Computed values

Calculations on VReSe3Te (Pm) (-3% biaxial strain in the (001) plane, other dimensions held) with rev-vdW-DF2 yield a density of states within about 0.2 eV of the Fermi energy of 0.404 states/eV per atom, an E_strained − E_unstrained of 25.91 meV atom⁻¹ and an average in-plane stress (tensile positive) of -6.798 GPa.
With MVS, we obtain for HfTa4C3N (Cm) a density of states within about 0.2 eV of the Fermi energy of 0.404 states/eV per atom.
With HSE06, we obtain for SrPd2Si2 (P4/nmm) a density of states within about 0.2 eV of the Fermi energy of 0.351 states/eV per atom.
Calculations on NiAs-type TiSe (at 3 GPa) with PBEsol yield a density of states within about 0.2 eV of the Fermi energy of 0.527 states/eV per atom and an average Fermi velocity of 2.540 10⁵ m/s.
Calculations on Ti2Sn (P63/mmc) (-3% uniaxial strain along [11-20]) with r2SCAN yield a density of states within about 0.2 eV of the Fermi energy of 0.512 states/eV per atom, an E_strained − E_unstrained of 8.997 meV atom⁻¹ and a stress along the uniaxial loading direction (positive for tension) of -5.115 GPa.
With WC, we obtain for tetragonal PdF2 a density of states within about 0.2 eV of the Fermi energy of 0.783 states/eV per atom.
With PBEsol+SOC, we obtain for NiRhPdGa (F-43m) a density of states within about 0.2 eV of the Fermi energy of 1.153 states/eV per atom, a largest local magnetic moment (spin contribution) of 0.547 μB and a maximum magnitude of the site-projected orbital moment of 0.077 μB.
With PBEsol, we obtain for Mn3Cu2Mg3 (Immm) a density of states within about 0.2 eV of the Fermi energy of 0.801 states/eV per atom, a spin polarisation of the electronic states near the Fermi level of -49.91 % and a largest local magnetic moment (spin contribution) of 3.431 μB.
Calculations on NbSn2Te6 (C2/m) with PBEsol yield a density of states within about 0.2 eV of the Fermi energy of 0.537 states/eV per atom.
With LDA, we obtain for Hf2IrSi2 (C2/m) (at 4 GPa) a density of states within about 0.2 eV of the Fermi energy of 0.468 states/eV per atom.
Calculations on CoPtPd2Si5 (P3m1) (-3% uniaxial strain along [0001]) with r²SCAN+SOC yield a density of states within about 0.2 eV of the Fermi energy of 0.393 states/eV per atom, an E_strained − E_unstrained of 4.817 meV atom⁻¹ and a stress along the uniaxial loading direction (positive for tension) of -3.054 GPa.
Calculations on La2Mo2C3 (C2/m) with r2SCAN (remark: doubtful: the average over energy may be far from the value at the Fermi level itself, and can even change the other way) yield a density of states within about 0.2 eV of the Fermi energy of 0.387 states/eV per atom.